Simulation summary

* non-crystalline aluminum tantalum silicon strontium oxide (Al0.5Ta0.33Si0.1Sr0.07O1.845): HSE06 (remark: a learned potential made the glass) computed energy gap including band tails 4.929 eV
* non-crystalline SiO2, C interstitial (C_i), average over sites: r2SCAN (remark: the same calculation in HSE06 failed its lab check; a learned potential made the glass) (+2/+1) double donor level above the valence band 1.86 eV, (+1/0) donor level above the valence band 1.78 eV, acceptor ionization energy (0/-1) 5.02 eV, (-1/-2) double acceptor level above the valence band 6.23 eV, (+2/0) transition level above the valence band 1.82 eV
* a-Ni-Zr-Si (35 at.% Zr and 8 at.% Si, balance Ni): r2SCAN (remark: a learned potential made the glass; this method failed its lab check) total thermal conductivity κ_tot at 100 K 1.83 W m⁻¹ K⁻¹, total thermal conductivity κ_tot at 150 K 2.57 W m⁻¹ K⁻¹, total thermal conductivity κ_tot at 200 K 3.26 W m⁻¹ K⁻¹, total thermal conductivity κ_tot at 250 K 3.94 W m⁻¹ K⁻¹, total thermal conductivity κ_tot at 400 K 6.00 W m⁻¹ K⁻¹, total thermal conductivity κ_tot at 500 K 7.40 W m⁻¹ K⁻¹
* non-crystalline AlSiBaON (17.1 at.% Al, 13.4 at.% Si, 11.3 at.% Ba, 47.1 at.% O and 11.1 at.% N): r2SCAN+rVV10 (remark: a learned potential made the glass) Cahill-Pohl minimum thermal conductivity at room temperature 0.93 W m⁻¹ K⁻¹, Cahill–Pohl κ_min(T → ∞) 1.0 W m⁻¹ K⁻¹, longitudinal wave velocity 5.32 km/s, transverse sound velocity vt 2.97 km/s
* amorphous Sb59Si8Te28Se5: r2SCAN+rVV10 (remark: a learned potential made the glass) harmonic specific heat at 500 K 0.216 J g⁻¹ K⁻¹, harmonic specific heat at 600 K 0.217 J g⁻¹ K⁻¹
* non-crystalline As-Ge-Te-Se (30 at.% Ge, 28 at.% Te and 12 at.% Se, balance As): r2SCAN+rVV10 (remark: a learned potential made the glass) electronic dielectric constant εel 14.2, static dielectric constant 19.9
* non-crystalline SiCaON (32 at.% Si, 9.6 at.% Ca, 28 at.% O and 30.4 at.% N): r2SCAN+rVV10 (remark: a learned potential made the glass) harmonic specific heat at 100 K 0.231 J g⁻¹ K⁻¹, harmonic specific heat at 150 K 0.381 J g⁻¹ K⁻¹, harmonic specific heat at 200 K 0.508 J g⁻¹ K⁻¹, harmonic specific heat at 250 K 0.616 J g⁻¹ K⁻¹, harmonic specific heat at room temperature 0.705 J g⁻¹ K⁻¹, harmonic specific heat at 400 K 0.838 J g⁻¹ K⁻¹
* non-crystalline ZrO2, Pt atom occupying a Zr site (Pt_Zr), average over sites: HSE06 (remark: this method missed its lab check; a learned potential made the glass; often inside a band) vertical (Franck–Condon) -3 → -4 transition level above the VBM 5.25 eV, E_CBM − ε_vert(-3→-4) 0.01 eV